Cr₃TeI₇ in P3m1, no. 156 by r2SCAN+rVV10 => calculated density 5.46 g/cm3, E_compound − E_competing phases 15 meV per atom, cohesive energy 2.78 eV atom⁻¹
SnBeAg₂Te₄ in I4̄2m, no. 121, (001)-oriented surface by r2SCAN => surface energy γ 0.29 J/m^2